Simulation summary

* Mo (space group Im-3m), ⟨100⟩ edge dislocation, Burgers vector ⟨100⟩, line along ⟨011⟩, glide plane (011), dipole array with cores 20 Å apart: PBEsol (remark: not checked against measurements) E_core (rc = b) 0.694 eV/Å, dislocation energy per unit length, including core and elastic contributions 2.540 eV/Å, coefficient of ln(R/rc) in the elastic energy per unit length 0.898 eV/Å, excess volume per unit length, ΔV/L 4.0 Å³/Å
* Ta (space group Im-3m), 71° mixed dislocation with Burgers vector 1/2⟨111⟩, dislocation with b = 1/2⟨111⟩ lying along ⟨111⟩ in the (110) slip plane, periodic dipole model, 23 Å between cores: PBEsol (remark: not checked against measurements) E_core (rc = b) 0.361 eV/Å, dislocation energy per unit length, including core and elastic contributions 1.114 eV/Å, coefficient of ln(R/rc) in the elastic energy per unit length 0.403 eV/Å, excess volume per unit length, ΔV/L 1.4 Å³/Å
* BN (space group F-43m), full 60° dislocation, slip vector 1/2⟨110⟩ on (111), dislocation line ∥ ⟨110⟩, minimum-energy core of those found, 12 Å between the two cores of the dipole: r2SCAN (remark: not checked against measurements) dislocation core energy per unit length (core radius rc = b), average of the B and N cores 1.593 eV/Å, E_core + Eel per unit length, mean of B and N cores 3.620 eV/Å, coefficient of ln(R/rc) in the elastic energy per unit length 1.425 eV/Å, average excess volume per unit length of the B-core and N-core dislocations 1.8 Å³/Å
* V (space group Im-3m), 71° mixed dislocation with Burgers vector 1/2⟨111⟩, dislocation with b = 1/2⟨111⟩ lying along ⟨111⟩ in the (110) slip plane, periodic dipole model, 21 Å between cores: PBEsol (remark: not checked against measurements) E_core (rc = b) 0.251 eV/Å, dislocation energy per unit length, including core and elastic contributions 0.540 eV/Å, coefficient of ln(R/rc) in the elastic energy per unit length 0.175 eV/Å, excess volume per unit length, ΔV/L -0.3 Å³/Å